Computed values

gaseous GaH3(OMe2) | PBE0-D3(BJ) | Ga-L bond length (L bound through H): 1.561 Å | Ga-L bond length (L bound through O): 2.146 Å | intrinsic atomic orbital partial charge on the central gallium: 0.35 e | q(Ga) of the central atom from Bader analysis: 1.23 e
gaseous GaH2(SiMe3)⁻, doublet, anion of: dihydrido(trimethylsilyl)gallium | ωB97X-D3(BJ) | r(Ga-H) (center to ligand): 1.612 Å | gallium–silicon distance: 2.398 Å | angle between two Ga–H bonds: 113 ° | H–Ga–Si interatomic angle: 115 °
gaseous GaHBr2⁻, doublet, anion of: dibromohydridogallium | ωB97X-D3(BJ) | gallium–hydrogen distance: 1.608 Å | r(Ga-Br) (center to ligand): 2.431 Å | angle between two Ga–Br bonds: 106 ° | Br–Ga–H interatomic angle: 107 °
gaseous [GaH2Cl]2 | PBE0-D3(BJ) | Ga-L bond length (L bound through H): 1.536 Å | Ga-L bond length (L bound through Cl): 2.360 Å | intrinsic atomic orbital partial charge on the central gallium: 0.54 e | q(Ga) of the central atom from Bader analysis: 1.32 e | intramolecular distance between the two central atoms: 3.328 Å